Calculated properties

We ran r²SCAN on CaZn4Ge2 (space group P2/m) and found that its ε″ (interband, 0.5 eV) is 31, its ε″ (interband, 0.75 eV) is 17, its ε″ (interband, 1 eV) is 17, its ε″ (interband, 1.25 eV) is 24, its ε″ (interband, 1.5 eV) is 25 and its ε″ (interband, 2 eV) is 26.
When Zr3As2P (space group P-3m1) is calculated with r²SCAN, the atomic volume is 19.7 Å³ per atom.